According to PBE0-D3(BJ)/SMD//B3LYP-D4, the reaction of H₂O with Ti(OH)(OSiH₃)₃ in water to give SiH₃(OH) and Ti(OH)₂(OSiH₃)₂ (pure water as a continuum only, non-dissociated solutes at 1 mol/L) (remark: checked against only a few measurements) has a Gibbs free energy of reaction at 25 °C of 14.3 kJ/mol.
According to DLPNO-CCSD(T)/CBS//B3LYP-D4 plus ωB97M-V/SMD solvation, the reaction of H₂O₂ with SiF₂(OH)(NHSiH₃) in water to give SiH₃(NH₂) and SiF₂(OH)(OOH) (pure water as a continuum only, non-dissociated solutes at 1 mol/L) (remark: checked against only a few measurements) has a Gibbs free energy of reaction at 25 °C of 1.5 kJ/mol.